Simulation summary

Crystal	Case	Method	Remark	Result
bare W(100)	one impact of a neutral 15 eV He atom, incident along the normal, on a line that passes 1.45 Å from W at the top and 1.35 Å from W 1.5 Å below the top, slab at 0 K	PBEsol molecular dynamics	not checked against measurements; the slab relaxed to another structure in this functional; one trajectory, not a mean	maximum He penetration depth (measured from the highest target atom, negative above it) 9.45 Å; greatest recoil energy of any of the slab's atoms 1.34 eV
clean (100) surface of silicon with buckled dimers in a p(2×2) arrangement	one impact of a neutral 12 eV He atom, incident along the normal, on a line that passes 1.79 Å from Si at the top and 0.84 Å from Si 1.4 Å below the top, slab at 0 K	r2SCAN molecular dynamics	one trajectory, not a mean	maximum He penetration depth (measured from the highest target atom, negative above it) 1.41 Å; distance of closest approach between the projectile and any Si atom 1.31 Å; highest single-atom silicon recoil energy in the target 0.84 eV